mBEEF predicts that In6N4PAs (P3m1) (-2% biaxial strain in the (0001) plane) has a mean biaxial stress (tension positive) of -3.438 GPa.
WC predicts that Ag2SnSe3 (Cmc21) (remark: doubtful: the gap is so narrow that the bands may be crossed or inverted) has a calculated lowest direct bandgap of 0.036 eV.
PBEsol gives Hf3Ti3CoSeS (P-6) a V/N of 15.9 Å³/atom.
optB88-vdW gives Hf2ZrTiSe8 (P2) (+1.6% biaxial strain in the (100) plane) a calculated energy gap of 0.19 eV.
r2SCAN predicts that GdMnRuGe2 (I-4m2) (+2% biaxial strain in the (001) plane) has a DOS within ~0.2 eV of E_F of 0.283 states/eV per atom, a near-E_F spin polarization of -36.08 % and a maximum local spin moment of 6.885 μB.
PBEsol gives PbCr2O5 (P21/m) (remark: not the ground state) a Voigt–Reuss–Hill shear modulus of 34.21 GPa, a Young's modulus E in the Hill approximation of 87.85 GPa, a maximum local spin moment of 1.470 μB, a ν_H of 0.284, a polycrystalline longitudinal elastic wave velocity v_l of 4.254 km/s and a transverse acoustic velocity v_T in polycrystalline form of 2.337 km/s.
SG4 predicts that Al7P2As3Bi2 (R3m) (+1.6% biaxial strain in (0001), no Poisson relaxation) has a DOS within ~0.4 eV of E_F of 0.095 states/eV per atom, an energy relative to the unstrained structure of 5.437 meV per atom and a mean biaxial stress (tension positive) of 2.239 GPa.
PBEsol gives KRhGeS4 (Imma) a median optical transition energy of 3.133 eV.
PBEsol predicts that SrCaTe4 (P4/nbm) has a formation energy from the elements of -1.09 eV per atom.
BLYP gives Ca3SbBrCl2 (P4/mmm) a V/N of 32.8 Å³/atom.
BEEF-vdW gives Mn3Fe3Co2Pt2 (P4mm) (lattice fixed to that of Mn3Fe3Co2Ni2) (remark: doubtful) a DOS within ~0.2 eV of E_F of 1.212 states/eV per atom, a near-E_F spin polarization of 16.03 % and a maximum local spin moment of 2.535 μB.
As measured, GdCuSi (AlB2 type, P6/mmm) has a saturation moment per atom of 2.3 μB. LDA+U+SOC predicts that GdCuSi (P63/mmc) has a net magnetic moment μ of 2.36 μB/atom.